Simulation summary

We ran HSE06 hybrid DFT on the Si-Si pair (Si_Sc–Si_Sc) in cubic scandium(III) oxide (remark: the host may rearrange around Si_Sc–Si_Sc(+4)) and found that its binding energy ((Si_Sc–Si_Sc)•••• from Si_Sc• + Si_Sc• + 2 h⁺, energy cost of separating the pair) is 0.89 eV. When Sn₂TeS₃ (No. 12) is calculated with r²SCAN+rVV10, the cell volume per atom is 26 A^3/atom. We ran r²SCAN+rVV10 on the (210) surface of MgCd4S5 (I-4) (ending in MgCd4S5 over MgCd4S5, from the bulk band edges) and found that its electron affinity (EA) is 4.4 eV. When the Zr-Ca pair (Zr_Hf–Ca_Hf) in monoclinic hafnium dioxide is calculated with HSE06 hybrid DFT (remark: the host may rearrange around Ca_Hf–Zr_Hf(0)), the metastable (0/-1) charge transition level above the VBM is 1.55 eV and the metastable (0/-1) charge transition level below the CBM is 4.14 eV. When a vacant Au site (Va_Au) in NaAu(IO₃)₄ (No. 1) is calculated with r²SCAN with HSE06 band edges (remark: further charges may be stable), the (+3/+1) charge transition level above the VBM is 0.70 eV, the (+3/+1) charge transition level below the CBM is 2.90 eV, the (+1/-1) charge transition level above the VBM is 2.24 eV, the (+1/-1) charge transition level below the CBM is 1.36 eV, the (-1/-3) charge transition level above the VBM is 2.47 eV and the (-1/-3) charge transition level below the CBM is 1.13 eV. When the Ti-Na pair (Ti_Mg–Na_Mg) in magnesia (No. 225) is calculated with HSE06 hybrid DFT, the (+1/0) charge transition level above the VBM is 3.51 eV, the (+1/0) charge transition level below the CBM is 3.03 eV, the (0/-1) charge transition level above the VBM is 5.38 eV and the (0/-1) charge transition level below the CBM is 1.16 eV. We ran HSE06 hybrid DFT on a Sb self-interstitial (Sbᵢ) in BiSb₃Se₆ (No. 11) and found that its (+3/+1) charge transition level above the VBM is 0.65 eV and its (+3/+1) charge transition level below the CBM is 0.17 eV. When a vacant N site (Va_N) in Si₂(CN₂)N₂ (No. 41) (site multiplicity 8, Wyckoff letter b, coordinates 0.03, 0.09, 0.06) is calculated with r²SCAN with HSE06 band edges (remark: further charges may be stable), the number of unpaired electrons in the +1 charge state is 0.00, the number of unpaired electrons in the 0 charge state is 1 and the number of unpaired electrons in the -1 charge state is 0.00.